First-principles data

Calculations on hexagonal hafnium mononitride(10-10) (P6_3/mmc, #194) (5.4 Å thick film) with DFT (PBEsol) yield a mean distance to the nearest neighbour of 2.160 Å, a distance between the film's outermost nuclei of 3.986 Å and a shortest distance between two atoms of 2.140 Å.
With DFT (PBEsol), we obtain for monoclinic Fe3Ni2(100) (C2/m, #12) (17.0 Å thick film) a mean distance to the nearest neighbour of 2.371 Å, a distance between the film's outermost nuclei of 15.64 Å and a shortest distance between two atoms of 2.286 Å.
With DFT-LDA, we obtain for FeB-type titanium monosilicide(100) (Pnma, #62) (9.6 Å thick film) a mean distance to the nearest neighbour of 2.422 Å, a distance between the film's outermost nuclei of 8.003 Å and a shortest distance between two atoms of 2.350 Å.
With DFT (PBEsol), we obtain for a 2D sheet of indium(II) selenide a mean distance to the nearest neighbour of 2.643 Å, a height between the outermost atoms of 5.870 Å, a lattice constant a of 3.976 Å, a lattice constant b of 24.05 Å and a mean distance from In to its 4 nearest neighbours of 2.674 Å.
Calculations on a 2D sheet of CdI2-type tin(IV) selenide (thickness of 4 layers) with PBE+D3(BJ) yield a mean distance to the nearest neighbour of 2.731 Å, a height between the outermost atoms of 21.24 Å and a mean spacing of the layers of 6.017 Å.
Calculations on rhombohedral NbSbF(11-20) (R3m, #160) (7.6 Å thick film) with DFT (PBEsol) yield a mean distance to the nearest neighbour of 2.341 Å, a distance between the film's outermost nuclei of 7.938 Å and a shortest distance between two atoms of 2.048 Å.
Calculations on a 2D sheet of monoclinic BiSb5Se3Te6 (Cm, #8) (layer count 1) with PBE+D3(BJ) yield a mean distance to the nearest neighbour of 2.982 Å, a height between the outermost atoms of 7.167 Å, a lattice constant a of 4.182 Å and a lattice constant b of 21.74 Å.
Calculations on orthorhombic Ga4AlP5(100) (Imm2, #44) (7.8 Å thick film) with DFT (PBE) yield a mean distance to the nearest neighbour of 2.354 Å, a distance between the film's outermost nuclei of 6.280 Å and a shortest distance between two atoms of 2.340 Å.
Calculations on D024 HfPd3(0001) (16.3 Å thick film) with DFT (PBE) yield a mean distance to the nearest neighbour of 2.756 Å, a distance between the film's outermost nuclei of 13.93 Å and a shortest distance between two atoms of 2.711 Å.
With DFT (PBE), we obtain for a thin (11-20)-oriented layer of hafnium metal (≈10 Å thick, Hf → Sc substitution at the outermost Hf sites) a mean distance to the nearest neighbour of 3.041 Å, a height between the outermost atoms of 8.001 Å and a distance from a replaced site to the nearest atom of the rest of the film of 3.022 Å.
Calculations on the (010) surface of Sn5Sb (Cm) (9.1 Å film) with DFT (PBE) yield a mean distance to the nearest neighbour of 3.028 Å, a distance between the film's outermost nuclei of 6.300 Å and a shortest distance between two atoms of 3.002 Å.
With DFT (PBE), we obtain for the (10-10) facet of trigonal rubidium hexafluorostannate(IV) (P-3m1, #164) (16.1 Å thick film) a mean distance to the nearest neighbour of 2.215 Å, a distance between the film's outermost nuclei of 14.07 Å and a shortest distance between two atoms of 1.982 Å.
Calculations on monoclinic Ag2CuSn(010) (P2_1/m, #11) (4.5 Å thick film) with DFT (PBEsol) yield a mean distance to the nearest neighbour of 2.707 Å, a distance between the film's outermost nuclei of 2.449 Å and a shortest distance between two atoms of 2.612 Å.
Calculations on the (110) surface of RuCuAl2 (Cmme) (4.3 Å film) with DFT (PBE) yield a mean distance to the nearest neighbour of 2.499 Å, a distance between the film's outermost nuclei of 2.399 Å and a shortest distance between two atoms of 2.452 Å.
Calculations on cubic zirconium orthosilicate(110) (F-43m, #216) (8.8 Å thick film) with DFT (PBE) yield a mean distance to the nearest neighbour of 1.681 Å, a distance between the film's outermost nuclei of 8.729 Å and a shortest distance between two atoms of 1.549 Å.
Calculations on a sheet of In4Te2SeS (Cm) (1 layer) with r2SCAN+D3(BJ) yield a mean distance to the nearest neighbour of 2.699 Å, a height between the outermost atoms of 5.474 Å, a lattice constant a of 4.130 Å and a lattice constant b of 7.149 Å.
With DFT-LDA, we obtain for NiAs-type AuSn(11-20) (8.6 Å thick film) a mean distance to the nearest neighbour of 2.775 Å, a distance between the film's outermost nuclei of 6.497 Å and a shortest distance between two atoms of 2.756 Å.
Calculations on a thin (001)-oriented layer of nickel monosilicide (≈8 Å thick, Si → Al substitution at the outermost Si sites) with DFT (PBE) yield a mean distance to the nearest neighbour of 2.286 Å, a height between the outermost atoms of 7.249 Å and a distance from a replaced site to the nearest atom of the rest of the film of 2.338 Å.
With DFT (PBE), we obtain for the (110) surface of TiNi2Al (Fm-3m) (4.2 Å film) a mean distance to the nearest neighbour of 2.407 Å, a distance between the film's outermost nuclei of 2.100 Å and a shortest distance between two atoms of 2.382 Å.
With PBE+D3(BJ), we obtain for a 2D sheet of monoclinic TaSnTe4 (P2/m, #10) (layer count 1) a mean distance to the nearest neighbour of 2.822 Å, a height between the outermost atoms of 3.523 Å, a lattice constant a of 3.758 Å and a lattice constant b of 7.312 Å.
With DFT (PBE), we obtain for tetragonal lanthanum aluminum germanide(110) (I4_1md, #109) (7.7 Å thick film) a mean distance to the nearest neighbour of 2.716 Å, a distance between the film's outermost nuclei of 6.108 Å and a shortest distance between two atoms of 2.484 Å.
Calculations on the (110) surface of bcc Fe (Im-3m) (9.8 Å film) with DFT (PBEsol) yield a mean distance to the nearest neighbour of 2.420 Å, a distance between the film's outermost nuclei of 7.904 Å and a shortest distance between two atoms of 2.419 Å.
With DFT (PBE), we obtain for monoclinic Ni3Te2(010) (P2_1/m, #11) (7.6 Å thick film) a mean distance to the nearest neighbour of 2.453 Å, a distance between the film's outermost nuclei of 6.217 Å and a shortest distance between two atoms of 2.408 Å.
With DFT (PBEsol), we obtain for monoclinic Cr2AlAs(100) (P2_1, #4) (4.7 Å thick film) a mean distance to the nearest neighbour of 2.267 Å, a distance between the film's outermost nuclei of 4.008 Å and a shortest distance between two atoms of 2.101 Å.
With DFT (PBEsol), we obtain for tetragonal CoNi4Al5(110) (P4/mmm, #123) (4.0 Å thick film) a mean distance to the nearest neighbour of 2.456 Å, a distance between the film's outermost nuclei of 2.226 Å and a shortest distance between two atoms of 2.450 Å.
Calculations on the (001) surface of KSbO2 (C2/c) (6.9 Å film) with DFT (PBEsol) yield a mean distance to the nearest neighbour of 2.145 Å, a distance between the film's outermost nuclei of 5.161 Å and a shortest distance between two atoms of 1.897 Å.
With r2SCAN meta-GGA, we obtain for the (11-20) surface of MgIn2HfO6 (P-3m1) (5.2 Å film) a mean distance to the nearest neighbour of 2.048 Å, a distance between the film's outermost nuclei of 3.930 Å and a shortest distance between two atoms of 1.991 Å.
With DFT (PBEsol), we obtain for orthorhombic VW2CN2(010) (Amm2, #38) (5.7 Å thick film) a mean distance to the nearest neighbour of 2.043 Å, a distance between the film's outermost nuclei of 4.159 Å and a shortest distance between two atoms of 1.963 Å.
With DFT (PBEsol), we obtain for the (0001) facet of gray antimony (Sb) (18.4 Å thick film) a mean distance to the nearest neighbour of 2.926 Å, a distance between the film's outermost nuclei of 16.31 Å and a shortest distance between two atoms of 2.924 Å.
With DFT (PBEsol), we obtain for orthorhombic Hf2NbN3(001) (Cmcm, #63) (4.5 Å thick film) a mean distance to the nearest neighbour of 2.164 Å, a distance between the film's outermost nuclei of 2.509 Å and a shortest distance between two atoms of 2.125 Å.
With DFT (PBE), we obtain for a thin (100)-oriented layer of MoPt (film thickness ca. 9 Å, {0001} surface in the underlying hexagonal setting, Fe substitution at the outermost Mo positions) a mean distance to the nearest neighbour of 2.663 Å, a height between the outermost atoms of 6.628 Å and a distance from a replaced site to the nearest atom of the rest of the film of 2.655 Å.
Calculations on the (010) surface of TiTaSi4 (Amm2) (3.5 Å film) with DFT (PBEsol) yield a mean distance to the nearest neighbour of 2.470 Å, a distance between the film's outermost nuclei of 3.273 Å and a shortest distance between two atoms of 2.369 Å.